We ran r²SCAN on the (10-1) surface of Sr2AuPb2 (C2/m) and found that its work function is 3.14 eV.
When Pb3CdSe4 (R-3m, no. 166) is calculated with r2SCAN+rVV10, the shear modulus is 24.7 GPa and the Young's modulus is 65 GPa.